{"compound": "(010)-oriented TiVSi₄ surface", "space_group": "Amm2", "system": "7.0 Å thick film", "method": "PBEsol", "electronic density of states near the Fermi level (within about 0.2 eV) [states/eV per atom]": 0.526}
{"compound": "Ag2Al5", "space_group": "R-3m", "system": "(11-20) surface, 4.3 Å film", "method": "PBEsol", "remark": "doubtful: the cells may differ in a second way, such as a distortion that only some of them made, so their differences needn't come from the stated change", "electronic density of states near the Fermi level (within about 0.2 eV) [states/eV per atom]": 0.337}
{"compound": "Li₃Ag", "space_group": "Fm-3m", "method": "PBEsol", "electronic density of states near the Fermi level (within about 0.2 eV) [states/eV per atom]": 0.374, "average vF [10⁵ m/s]": 7.492}
{"compound": "(001)-oriented Ti₃CN₂ surface", "space_group": "I4/mmm", "system": "12.7 Å thick film", "method": "PBE", "electronic density of states near the Fermi level (within about 0.2 eV) [states/eV per atom]": 0.355}
{"compound": "(111)-oriented ThTl₃ surface", "space_group": "Pm-3m", "system": "8.2 Å thick film", "method": "r²SCAN", "electronic density of states near the Fermi level (within about 0.2 eV) [states/eV per atom]": 0.828}
{"compound": "FeTi₂S₄", "space_group": "C2/m", "method": "LDA", "electronic density of states near the Fermi level (within about 0.2 eV) [states/eV per atom]": 0.517}
{"compound": "(010)-oriented BaScGeSi surface", "space_group": "Amm2", "system": "4.3 Å thick film", "method": "PBE", "electronic density of states near the Fermi level (within about 0.2 eV) [states/eV per atom]": 1.282}
{"compound": "HfSTe", "space_group": "P3m1", "method": "LDA", "electronic density of states near the Fermi level (within about 0.2 eV) [states/eV per atom]": 0.233, "average vF [10⁵ m/s]": 3.953}
{"compound": "orthorhombic PtSi", "space_group": "Pnma", "method": "RPBE", "electronic density of states near the Fermi level (within about 0.2 eV) [states/eV per atom]": 0.245}
{"compound": "(010)-oriented NbWB₂ surface", "space_group": "Amm2", "system": "9.6 Å thick film", "method": "PBE", "electronic density of states near the Fermi level (within about 0.2 eV) [states/eV per atom]": 0.553}
{"compound": "(010)-oriented Ta₃Nb₂C₅ surface", "space_group": "Immm", "system": "8.9 Å thick film", "method": "PBE", "electronic density of states near the Fermi level (within about 0.2 eV) [states/eV per atom]": 0.310}
{"compound": "(10-10)-oriented epsilon-TaN surface", "space_group": "P-62m", "system": "12.0 Å thick film", "method": "PBEsol", "electronic density of states near the Fermi level (within about 0.2 eV) [states/eV per atom]": 0.340}
{"compound": "(001)-oriented rocksalt NiH surface", "system": "9.3 Å thick film", "method": "PBEsol", "remark": "doubtful", "electronic density of states near the Fermi level (within about 0.2 eV) [states/eV per atom]": 0.540}
{"compound": "PtCoO2", "space_group": "R-3m", "system": "(11-20) surface, 5.6 Å film", "method": "PBE+U", "electronic density of states near the Fermi level (within about 0.2 eV) [states/eV per atom]": 0.329}
{"compound": "BPC₂", "system": "(110)-oriented film, film thickness ca. 11 Å, Miller indices {112} in the underlying tetragonal lattice, Al substitution at the outermost B positions", "method": "LDA", "electronic density of states near the Fermi level (within about 0.2 eV) [states/eV per atom]": 0.131}
{"compound": "(11-20)-oriented LiCdO₂ surface", "space_group": "R-3m", "system": "6.4 Å thick film", "method": "vdW-DF-C09", "electronic density of states near the Fermi level (within about 0.2 eV) [states/eV per atom]": 0.784}
{"compound": "(001)-oriented LaMnSi₂ surface", "space_group": "Cmcm", "system": "4.0 Å thick film", "method": "PBEsol", "electronic density of states near the Fermi level (within about 0.2 eV) [states/eV per atom]": 0.689, "spin polarisation in the vicinity of the Fermi level [%]": -10.31, "highest spin magnetic moment among all atomic sites [Bohr magnetons]": 2.918}
{"compound": "PdSe2", "space_group": "Pa-3", "system": "(001) surface, 12.7 Å film", "method": "LDA", "electronic density of states near the Fermi level (within about 0.2 eV) [states/eV per atom]": 0.471}
{"compound": "Ta", "space_group": "Im-3m", "system": "(001) surface, 13.1 Å film", "method": "PBEsol", "electronic density of states near the Fermi level (within about 0.2 eV) [states/eV per atom]": 0.963}
{"compound": "Zn", "system": "(0001) film, about 7 Å thick, with Ag for the outermost Zn", "method": "RPBE", "remark": "doubtful", "electronic density of states near the Fermi level (within about 0.2 eV) [states/eV per atom]": 0.245}
{"compound": "PtNiGeSi", "space_group": "Pmc2₁", "method": "LDA", "electronic density of states near the Fermi level (within about 0.2 eV) [states/eV per atom]": 0.249}
{"compound": "(0001)-oriented dhcp Pd surface", "system": "11.3 Å thick film", "method": "PBEsol", "electronic density of states near the Fermi level (within about 0.2 eV) [states/eV per atom]": 2.243}
{"compound": "(10-10)-oriented NbMo₂ surface", "space_group": "P-3m1", "system": "5.3 Å thick film", "method": "PBE", "remark": "doubtful: the cells may differ in a second way, such as a distortion that only some of them made, so their differences needn't come from the stated change", "electronic density of states near the Fermi level (within about 0.2 eV) [states/eV per atom]": 1.133}
{"compound": "Ti3HfCN3", "space_group": "R3m", "system": "(11-20) surface, 6.2 Å film", "method": "r²SCAN", "electronic density of states near the Fermi level (within about 0.2 eV) [states/eV per atom]": 0.510}